Within LAK ΔSCF on r²SCAN geometries, an O atom (neighbours Ga at 1.82 Å (which has 4 O), Ga at 1.89 Å (4 O), Ga at 2.11 Å (5 O); 2.31 Å from the defect) at an O vacancy (charge +2; the missing O was bonded to 4 Ga; nearest metals Ga at 2.1 Å, Ga at 2.2 Å, Ga at 2.3 Å, Ga at 2.4 Å and Ga at 3.3 Å) in non-crystalline Ga2O3 (remark: not checked against measurements; a learned potential made the glass; without the cell's charged background, about 0.2 eV higher per unit of positive charge) is found to have a core-electron binding energy shift ΔCEBE of O 1s from the O mean in the defect-free film of 0.51 eV. Within r²SCAN, a Zn atom (bonded to 4 O; 2.13 Å from the defect) at an O vacancy (charge +2; the missing O was bonded to 2 Ga and 1 Zn; nearest metals Zn at 2.1 Å, Ga at 2.3 Å, Ga at 2.8 Å, Zn at 3.1 Å and In at 3.1 Å) in amorphous In-Ga-Zn oxide (In:Ga:Zn = 2:1:2) (remark: such values missed their lab check; a learned potential made the glass) is found to have a ⁶⁷Zn quadrupole coupling constant (C_Q) of 49.0 MHz and an EFG tensor asymmetry of 0.45. Within r²SCAN+rVV10//rev-vdW-DF2, SiH2N(C(CH3)(NCH3))(CH3)(ad) on the copper (111) crystal face (remark: the same calculation in rev-vdW-DF2 missed its lab check) is found to have a ΔE_form (ref. CH4(g), NH3(g), SiH4(g), H2(g)) of 3.16 eV. Within PBE0-D3(BJ)//ωB97X-D3(BJ), the gas-phase electron-impact dissociative ionization BaH + e⁻ → Ba⁺ + H + 2e⁻ (remark: not checked against measurements) is found to have a thermodynamic threshold (T = 0 K) of 7.26 eV. Within r²SCAN+rVV10, atomic F adsorbed on 4H-SiC(0001), with one H on each top Si atom (coverage of 1.02 nm⁻²) (remark: not checked against measurements; at best metastable, as a reacted form is lower in r2SCAN+rVV10; a bond of the surface opens) is found to have an E_ads (negative for stable adsorption) of -2.12 eV and an adsorption energy with respect to 1/2 F2(g) of -1.25 eV. Within TASK on r²SCAN geometries, heavily tin-doped 3C-SiC (F-43m) with 1.56% carbon-site substitution (7.6×10²⁰ cm⁻³) (regularly spaced neutral dopants, constrained to the pristine r2SCAN cell, no SO coupling) (remark: the same calculation in HSE06 missed its lab check; other states lie between the host-like edges) is found to have a calculated doped-minus-undoped band gap difference using the host-like band edges of 0.111 eV. Within rev-vdW-DF2//r²SCAN+rVV10, the reaction HfCp(NMe2)3 → Hf(C5H5)(NMe2)2* + NMe2* (HfCp(NMe2)3 = (cyclopentadienyl)tris(dimethylamido)hafnium) at a full inhibitor layer of ethanethiol (bound by EtSH → C2H5S* + ½ H2; 6.1 per nm²), less one molecule per cell, on clean W(110) (surface cell area 1.48 nm²) (remark: not checked against measurements; from a constrained structure, not a true saddle; the inhibitors move aside, over an unknown barrier) is found to have a transition-state level, with the zero of energy at the separated reactants of 3.07 eV, an ETS − EIS, with the adsorbed state as initial state (IS) of 3.41 eV and a change in transition-state energy due to the inhibitor (inhibited − uninhibited, most favorable site on each) of 5.45 eV. Pca21-phase Hf0.5Zr0.5O2 with germanium on 3.12% of its cation sites and charge-uncompensated vacancies on 3.12% of its O sites (relaxed lattice parameters and positions (zero stress), one Zr16Hf15GeO62 SQS, no configurational averaging) was studied in r²SCAN+rVV10, where its effective number of nearest neighbors of O equals 3.4 and its mean bond length around O equals 2.130 angstrom.